Calculated properties

At the r2SCAN+rVV10 level, the etch step Br2(g) → Br (on 1 O) + Br (on 3 Y) (Br2 breaking its Br-Br bond) on pristine (111) facet of bixbyite-phase Y2O3 (cell area 1.94 nm²) (remark: charges from the smooth valence density) shows a Σq_Bader (gas-derived atoms, products adsorbed) of -0.59 e. At the r2SCAN+rVV10 level, the etch step F2(g) → F (on 1 O) + F (on 2 Zn) (F2 breaking its F-F bond) on bare amorphous InGaZnO4 (1.16 nm² cell) (remark: a lower product lies off this path; one patch of a glass that a learned potential made; charges from the smooth valence density) shows a Σq_Bader (gas-derived atoms, products adsorbed) of -0.91 e.